formula  space group  method  result
rhombohedral Sr3CaPd8  R3m  r2SCAN meta-GGA  colour CIELAB (L*) 81; colour CIELAB (a*) -3; colour CIELAB (b*) 12; colour CIELAB (C*) 12
triclinic Nd2Co(SO4)2(TeO3)2  P-1  r2SCAN+U  electrons per atom (filled shells, Te 5p) 1.9; band centre from the valence band top (filled shells, Te 5p) -4.41 eV; electrons per atom (filled shells, S 3p) 1.2; band centre from the valence band top (filled shells, S 3p) -7.09 eV; electrons per atom (filled shells, O 2p) 4.9; band centre from the valence band top (filled shells, O 2p) -3.35 eV
tetragonal Fr4CrTe4  I-42m  r2SCAN+rVV10  mean spins with what they induce (Cr) 2 μB
orthorhombic BaPtInSn2  Imm2  r2SCAN meta-GGA  reflectance (450 nm) 54 %; reflectance (550 nm) 51 %; reflectance (633 nm) 55 %; reflectance (650 nm) 55 %
tetragonal MnPd4Zn5  P4/mmm  r2SCAN meta-GGA  volume 14 Å³ per atom
orthorhombic KGdZnTe3  Cmcm  r2SCAN+rVV10  nearest neighbours (Zn–Te) 2.63 Å; nearest neighbours (Gd–Te) 3.10 Å; nearest neighbours (K–Te) 3.53 Å
Pr5Ru3Al2  I213  r2SCAN meta-GGA  volume 24 Å³ per atom
orthorhombic potassium calcium chloride (KCaCl3)  Cmcm  r2SCAN+rVV10 shifted to the HSE06 gap  onset of direct absorption at 1 per μm 7.10 eV; computed onset above band gap 0.23 eV; onset of direct absorption at 10 per μm 7.65 eV; direct absorption at 589 nm 0.00 per μm; efficiency of an ideal solar cell 0.5 μm thick by direct absorption 0.0 %
hexagonal Ti3C2Bi  P6_3/mmc  r2SCAN meta-GGA  unscreened plasma energy of free electrons 4.91 eV; least unscreened plasma energy over polarisations 2.72 eV; lowest plasmon 15.40 eV; plasmonic quality −ε1/ε2 at 633 nm 0.07; sunlight absorbed by an opaque piece 42 %; daylight through a 10 nm film 32 %
cubic Nd3Ir4Sn13  Pm-3n  r2SCAN meta-GGA  mean Bader charge (Nd) 1.54 e; mean Bader charge (Ir) -1.40 e; mean Bader charge (Sn) 0.08 e
TbBiI6  C2  r2SCAN+rVV10  hole density of states mass 4.5 m_e; effective density of valence states at 300 K 2.4e+20 per cm³; distance to the next valence band 0.02 eV
PtAuSb  C2/m  r2SCAN meta-GGA  interband ε2 (3 eV) 12; interband ε2 (5 eV) 6.9